Computed values

β-Si3N4(0001) (6.0 NH2/nm², 6.0 NH/nm²), Br atom (bonded to Br) of intact adsorbed Br2, surface concentration Γ = 0.67 nm⁻²; r2SCAN+rVV10; bonded Br–Br distance 2.48 Å; z coordinate relative to the highest non-hydrogen atom of the slab without adsorbate 2.7 Å
gas-phase EI fragmentation InH3(CO) + e⁻ → [InH2(CO)]⁺ + H + 2e⁻; PBE0-D3(BJ)//ωB97X-D3(BJ) (remark: not checked against measurements); thermodynamic energy threshold E_thr at 0 K 9.29 eV
hydroxylated monoclinic HfO2(-111) surface with terminal and bridging OH densities of 2.3 and 2.3 nm⁻², respectively, reaction O-Hf(C5H5)(NMe2)2* + O3 → O-Hf(NMe2)2(C5H5O3)* (oxidant's insertion; following O-H* + HfCp(NMe2)3 → O-Hf(C5H5)(NMe2)2* + HNMe2; the grafted Hf is bonded to two O of the surface), in-plane supercell area 1.31 nm²; r2SCAN+rVV10; ZPE(TS) − ZPE(adsorbed state) 0.01 eV; ZPE correction to the transition state energy, referenced to the separated reactants 0.04 eV; zero-point vibrational contribution to ΔE_ads in the pre-reaction state 0.03 eV; change in the product's energy relative to the separated reactants on including ZPE 0.11 eV
an isolated pair of neutral F and Cu atoms, lowest electronic state found, head-on collision, by centre-of-mass energy; scalar-relativistic CCSD(T) (remark: not checked against measurements); classical turning point at 1000 eV 0.3985 Å; classical turning point at 3000 eV 0.2561 Å
diamond cubic Si (#227), interstitial Cu; DD-RSH-CAM (remark: a lower state may be missing; a less sure level; may be too deep; less sure for a partly filled d or f shell; this method missed its lab check); charge-state transition level (+/0) referenced to the VBM 1.00 eV; charge-state transition level (+/0) under the CBM 0.09 eV; vs experiment: Si (Fd-3m): defect level below the conduction band 0.15 eV (for Cu, donor, interstitial Cu)
zinc-blende InP (F-43m), Cu on In's site, in its lowest form at each charge; HSE; relaxation volume of the defect with charge -1, electron chemical potential at the VBM -16.5 Å3; relaxation volume in charge state -1 with the Fermi level at the conduction band minimum -30.7 Å3; (dE_f/dε_∥)_min over orientations, (001) biaxial strain, tension positive, q = -1, E_F = E_VBM 9 meV/%; maximum dE_f/dε over defect orientations for biaxial tensile strain in the (001) plane, q = -1, E_F at the VBM 95 meV/%; dE_f/dε for uniaxial stress ∥ [110] (ε > 0 in tension, q = -1, E_F = E_VBM, min. over orientations) 4 meV/%; strain coefficient of the formation energy (tension positive) for uniaxial loading along [110] with free lateral relaxation, most positive over orientations, charge -1, Fermi level at E_V 47 meV/%
interstitial H near the interface of amorphous HfO2 on amorphous InGaZn4O7, 6.4 Å into the amorphous InGaZn4O7 from interface 2, bonded to 1 O at charge +1, bonded to 1 Ga at charge -1; HSE (remark: one site in one model; one charge is only metastable; this method missed its lab check); (+1/-1) charge transition level above the VBM of amorphous HfO2 3.60 eV; trap level (+1/-1) below E_C of a-HfO2 1.95 eV
chain-C6(ad) → CCCCC(ad) + C(ad) on iridium (111), chain-C6: a chain of bare carbon atoms; r2SCAN+rVV10//rev-vdW-DF2 (remark: the same calculation in rev-vdW-DF2 missed its lab check); forward barrier E_a,fwd, referenced to the adsorbed reactant 1.43 eV
normal Hf-O bond near the interface of a-HfO2 on a-In2O3, 1.5 Å into the amorphous HfO2 from interface 2, total charge 0, reaction: among the atoms of Hf-O + H2, a step that breaks In-O, In-O, In-O, In-O, In-O, O-Hf and H-H and forms In-O, In-O, In-O, In-O, In-O, In-O, In-O, O-H and O-H; HISS (remark: one path at one site in one model; a more direct path may be much lower; an end point may not be fully relaxed; may include a change elsewhere in the stack; more than one step, with one saddle converged; not checked against measurements); ΔE‡ (forward) 1.33 eV
tetragonal W5Si3 (#140); r2SCAN+SOC (remark: not checked against measurements); square of the intraband plasma energy along the a axis 12.0 eV²; ħ²ω_p² (Drude, E ∥ c) 9.30 eV²
(21-31) twin in hcp Ru doped with Al at the boundary, substitutional at a Ru site 2.2 Å from the GB plane, one solute per 0.93 nm²; r²SCAN (remark: this method missed its lab check); segregation energy from substitutional solution in bulk ruthenium (negative when the solute is bound) -0.45 eV
chlorine substituting for oxygen in amorphous InGaZnO4 with a low density of 5.53 g/cm³, site-averaged; HSE (remark: a learned potential made the glass; not checked against measurements; some of its traps are shallow in r2SCAN, and may ionise in a larger cell); charge-state transition level (+/-) under the CBM -0.35 eV
C (Fd-3m), B on C's site next to a vacancy of C, in its lowest form at each charge; DD-r2SCAN; algebraically smallest eigenvalue of P_ij, the elastic dipole tensor, in the +1 charge state with E_F at the valence-band edge (positive if the crystal expands) 0.4 eV; middle principal elastic dipole moment at charge +1, Fermi level at VBM (sign convention: positive expands the crystal) 6.7 eV; maximum principal elastic dipole, charge +1, E_F − E_VBM = 0 (positive for expansion) 6.7 eV
polar o-HfO2 with 12.5% of the cations replaced by La and 3.12% of the O sites left vacant as compensation, single-domain (001) epitaxial film at 0% in-plane biaxial strain, single Hf28La4O62 SQS, 1 ∥ long axis, 3 ∥ polarization defined relative to the fluorite phase; GGA-PBEsol (remark: not checked against measurements); elastic stiffness constant C44 73 GPa; elastic stiffness constant C55 61 GPa; elastic stiffness constant C66 80 GPa
Σ51 (551)[1-10] symmetric tilt grain boundary in rock-salt TaC; r²SCAN (remark: not checked against measurements); W_sep 5.09 J/m2
elementary step Ni(CH2CHCH2)2* → Ni(CH2CHCH2)* + CH2CHCH2* on NiAl(110) with mixed Al/Ni termination; harmonic transition-state theory on optB88-vdW//rev-vdW-DF2 (remark: the same calculation in rev-vdW-DF2 missed its lab check on barriers); 200 °C forward rate constant, log10(k/s⁻¹) 12.9; 300 °C forward rate constant, log10(k/s⁻¹) 13.0; 400 °C forward rate constant, log10(k/s⁻¹) 13.1; common logarithm of the rate constant of the back reaction in s⁻¹ per site, at 300 °C and unit coverages 7.8; log10 of the fraction of gas-phase collisions with the surface that lead to reaction at 300 °C 0.0
orthorhombic ScGe2 (#63), geometry optimized at the r²SCAN level, axis convention c < a < b; LAK; ρ₀λ product along a (constant mean free path approximation) 12.9 ×10⁻¹⁶ Ω m²; ρλ along the b axis at constant λ 19.3 ×10⁻¹⁶ Ω m²; product of bulk resistivity and electron mean free path for current along c, with constant mean free path 9.73 ×10⁻¹⁶ Ω m²; ρλ (constant λ, from direction-averaged σ) 12.9 ×10⁻¹⁶ Ω m²
wurtzite GaN (#186), F replacing N, charge +1, spin 1/2, about Cs symmetry, nucleus: F with 3 Ga at 2.05 to 2.07 Å, part of the defect, 2.67 Å from the atom with the most spin; r2SCAN on HSE06 geometries (remark: this charge is never the stable one; in a test radical the isotropic part was over 25% off the all-electron value); ¹⁹F isotropic hyperfine interaction A_iso 1415 MHz; anisotropic ¹⁹F hyperfine constant b (A∥ = a + 2b) 88.7 MHz
TaI4(ads) on nitrogen-terminated ε-TaN(10-11); optB88-vdW//rev-vdW-DF2 (remark: the same calculation in rev-vdW-DF2 missed its lab check; some starts fell apart, so it may be short-lived); energy of adsorption (negative = exothermic) -5.49 eV; energy of formation from Ta(s), HI(g) and H2(g) -7.84 eV
amorphous InGaZnO_x (In/Ga/Zn molar ratio 2/1/3), In atom (bonded to 5 O at 2.07 to 2.20 Å) (the lower in coupling of 2 such), quenched structure 2, no defects; LAK on r2SCAN geometries (remark: such values missed their lab check, which had only other elements; a learned potential made the glass); ¹¹⁵In quadrupolar coupling constant C_Q -82 MHz
surface reaction SiH3N(C(CH3)(NCH(CH3)2))(CH(CH3)2)(ads) → iPr-amd(ads) + SiH3(ads) on the Co/Si termination of CoSi(100), iPr-amd: N,N'-diisopropylacetamidinate; optB88-vdW//rev-vdW-DF2 (remark: the same calculation in rev-vdW-DF2 missed its lab check; a lower path, on which other bonds change too, may exist; it probably has a faster way to split); forward barrier E_a,fwd, referenced to the adsorbed reactant 1.65 eV; E_TS − E(gas-phase reactant) -0.86 eV
gaseous Ga(C5Me5)Me2, name: dimethyl(pentamethylcyclopentadienyl)gallium; ωB97M-V//ωB97X-D3(BJ); Ga 4p AO contribution to the excess-electron MO (rearranged anion) 50 %; C 2p AO contribution to the excess-electron MO (rearranged anion) 17 %; Ga 4s AO contribution to the excess-electron MO (rearranged anion) 16 %; H 1s AO contribution to the excess-electron MO (rearranged anion) 7 %; portion of the attached electron's MO in the rearranged anion not spanned by the occupied free-atom shells 6 %; r_rms of the excess-electron orbital (rearranged anion) 2.4 Å
ionizing electron–CF3SO3H collision producing CF3SO2 + OH⁺ + 2e in the gas phase, parent molecule: trifluoromethanesulfonic acid; PBE0-D3(BJ)//ωB97X-D3(BJ) (remark: not checked against measurements); thermodynamic energy threshold E_thr at 0 K 16.57 eV
polar o-Hf0.5Zr0.5O2 with 18.8% of the cations replaced by Yb and 4.69% of the O sites left vacant as compensation, stress-free, Hf13Zr13Yb6O61 SQS supercell, one configuration; r2SCAN+rVV10 (remark: the polar phase is strongly distorted); average AIM (Bader) charge of Yb 2.22 e; average AIM (Bader) charge of Hf 2.72 e; average AIM (Bader) charge of Zr 2.68 e; average AIM (Bader) charge of O -1.37 e